DFT results

Q: What does hybrid DFT (HSE06) give for orthorhombic FrCuO2 (space group #63)?
A: The calculated band gap is 3.00 eV.

Task: estimate the r2SCAN+rVV10+SOC result for orthorhombic UWC2 (space group #62).
Answer: calculated band gap 0.00 eV

Task: estimate the HSEsol+SOC result for monoclinic PbAl2TiO6(001) (space group #15) (film thickness 5.5 Å).
Answer: calculated band gap 4.36 eV

Task: estimate the hybrid DFT (HSE06) result for orthorhombic InTeS(001) (space group #63) (film thickness 14.2 Å).
Answer: calculated band gap 0.00 eV